Simulation summary

Within vdW-DF-cx, ZrIr6Al (space group P4/mmm) (+2% uniaxial strain along [001], other dimensions held) is found to have a density of states N(E) averaged over approximately E_F ± 0.2 eV of 0.905 states/eV per atom.
Within r2SCAN-L, Ta (space group R-3m) is found to have a density of states N(E) averaged over approximately E_F ± 0.2 eV of 1.344 states/eV per atom and an average v_F of 3.628 10⁵ m/s.
Within GGA-PBEsol, RhPt2AlGa (space group Cmmm, #65) (+2.4% (100) biaxial strain, out-of-plane dimension fixed) is found to have a density of states N(E) averaged over approximately E_F ± 0.2 eV of 0.274 states/eV per atom, a strain energy E_s of 21.53 meV per atom and an average in-plane stress (σ_xx + σ_yy)/2 (tensile > 0) of 9.502 GPa.
Within GGA-PBEsol, WCoNi2Al4 (space group P4/mmm) is found to have a density of states N(E) averaged over approximately E_F ± 0.2 eV of 0.643 states/eV per atom, a spin polarisation near the Fermi level of -17.47 % and a maximum atom-resolved spin moment of 0.620 μB.
Co3Cu2Pd2Ni (space group P-4m2, #115) was studied in r2SCAN meta-GGA, where its density of states N(E) averaged over approximately E_F ± 0.2 eV equals 0.746 states/eV per atom, its spin polarisation near the Fermi level equals -61.64 % and its maximum atom-resolved spin moment equals 2.138 μB.
Sc4AuNi2Zn (space group R-3m, #166) was studied in HSE06 hybrid DFT, where its density of states N(E) averaged over approximately E_F ± 0.2 eV equals 0.586 states/eV per atom.
Within DFT-LDA, Pt2NiGa (space group P4/mmm, #123) is found to have a density of states N(E) averaged over approximately E_F ± 0.2 eV of 0.903 states/eV per atom, an average v_F of 2.834 10⁵ m/s and a maximum atom-resolved spin moment of 0.000 μB.
Within GGA-PBEsol, In2NP (space group R3m, #160) (under 8 GPa pressure) is found to have a density of states N(E) averaged over approximately E_F ± 0.2 eV of 0.122 states/eV per atom.
Within DFT-LDA, YZnAl (space group P63/mmc, #194) (under biaxial strain of -2.4% in the (0001) plane) (remark: doubtful: the average over energy may be far from the value at the Fermi level itself, and can even change the other way) is found to have a density of states N(E) averaged over approximately E_F ± 0.2 eV of 0.593 states/eV per atom.
Within TM, La2CuIrAs2O2 (space group P-4m2, #115) (under biaxial strain of -4.5% in the (001) plane) is found to have a density of states N(E) averaged over approximately E_F ± 0.2 eV of 0.515 states/eV per atom.
Within GGA-PBEsol, PtAg3Ga4 (space group R3) is found to have a density of states N(E) averaged over approximately E_F ± 0.2 eV of 0.376 states/eV per atom.
Sr2IrAl2 (space group C2/m) (on the lattice of Sr2IrGa2) was studied in r2SCAN meta-GGA, where its density of states N(E) averaged over approximately E_F ± 0.2 eV equals 0.601 states/eV per atom.
LaAuSTe (space group R-3m, #166) was studied in rev-vdW-DF2, where its density of states N(E) averaged over approximately E_F ± 0.2 eV equals 0.025 states/eV per atom.
ordered NiSi0.5Ge0.5 (space group Fm-3m, #225) (under 8 GPa pressure) was studied in SCAN, where its density of states N(E) averaged over approximately E_F ± 0.2 eV equals 0.306 states/eV per atom and its average v_F equals 6.914 10⁵ m/s.
ScPd3B (space group Pm-3m, #221) was studied in EV93, where its density of states N(E) averaged over approximately E_F ± 0.2 eV equals 0.753 states/eV per atom.
HfV4C4P (space group I4/mmm) was studied in SCAN+rVV10, where its density of states N(E) averaged over approximately E_F ± 0.2 eV equals 0.670 states/eV per atom.
TiNi3Au2 (space group Cmmm, #65) was studied in HISS, where its density of states N(E) averaged over approximately E_F ± 0.2 eV equals 0.319 states/eV per atom.
Ir7Ag (space group Fmm2, #42) was studied in r2SCAN meta-GGA, where its density of states N(E) averaged over approximately E_F ± 0.2 eV equals 1.018 states/eV per atom.
Ni3GaC (space group Pm-3m) was studied in r2SCAN+rVV10, where its density of states N(E) averaged over approximately E_F ± 0.2 eV equals 0.416 states/eV per atom.
CaGe2P2 (space group R-3m) was studied in r2SCAN+rVV10, where its density of states N(E) averaged over approximately E_F ± 0.2 eV equals 0.062 states/eV per atom.
Cr2B (space group I4/mcm, #140) (uniaxial ε_[001] = +2%, ε_⊥ = 0) was studied in GGA-PBEsol, where its density of states N(E) averaged over approximately E_F ± 0.2 eV equals 0.869 states/eV per atom, its strain energy E_s equals 5.649 meV per atom and its uniaxial stress (+ tensile, − compressive) equals 9.915 GPa.
CoAu5In2Bi2 (space group P3m1, #156) (under 2 GPa pressure) was studied in BEEF-vdW (remark: doubtful), where its density of states N(E) averaged over approximately E_F ± 0.2 eV equals 0.493 states/eV per atom.
Within WC, Hf3W (space group Immm, #71) is found to have a density of states N(E) averaged over approximately E_F ± 0.2 eV of 0.957 states/eV per atom and an average v_F of 3.656 10⁵ m/s.
MoPt2Se4Te2 (space group Cm) was studied in BEEF-vdW (remark: doubtful: the average over energy may be far from the value at the Fermi level itself, and can even change the other way), where its density of states N(E) averaged over approximately E_F ± 0.2 eV equals 0.479 states/eV per atom.